Within transition-state theory on r2SCAN+rVV10, the reaction O-[C8H11O2Si]* + HfCp(NMe2)3 → O-Hf(C5H5)(NMe2)2* + [C8H11O2Si]NMe2 (HfCp(NMe2)3 = (cyclopentadienyl)tris(dimethylamido)hafnium) at a full inhibitor layer of trimethoxy(phenyl)silane (bound by SiPh(OMe)3 + H* → SiC8H11O2* + CH4O; 2.1 per nm²), less one molecule per cell, on OH-terminated amorphous SiO<sub>2</sub> (4.1 OH nm⁻²) (1.45 nm² surface unit cell, gas-phase pressure of 10 Pa) (remark: not checked against measurements; an unconfirmed saddle; one patch of a glass that a learned potential made; the reference layer relaxed to a lower form; the slab has a lower form; with estimated vibrations) is found to have a log10 of the net rate per site in s⁻¹, ignoring competing reactions (150 °C) of -12.5, a log10 of the net rate per site in s⁻¹, ignoring competing reactions (250 °C) of -10.7 and a log10 of the net rate per site in s⁻¹, ignoring competing reactions (350 °C) of -9.5.
The reaction N-H* + CoCp(CO)2 → N-Co(CO)2* + CpH (CoCp(CO)2 = dicarbonyl(cyclopentadienyl)cobalt) on a-Si<sub>3</sub>N<sub>4</sub> with 4.3 NH<sub>2</sub>/nm² and 4.3 NH/nm² (1.16 nm² surface unit cell, gas-phase pressure of 10 Pa) was studied in transition-state theory on optB88-vdW//r2SCAN+rVV10 (remark: r2SCAN+rVV10 missed its lab check on sticking probabilities; its edge-sharing tetrahedra may be unusually reactive; one patch of a glass that a learned potential made; the slab has a lower form; with estimated vibrations), where its log10 of the net rate per site in s⁻¹, ignoring competing reactions (150 °C) equals -12.2, its log10 of the net rate per site in s⁻¹, ignoring competing reactions (250 °C) equals -10.3, its log10 of the net rate per site in s⁻¹, ignoring competing reactions (350 °C) equals -9.1 and its log10 of the net rate per site in s⁻¹, ignoring competing reactions (450 °C) equals -8.1.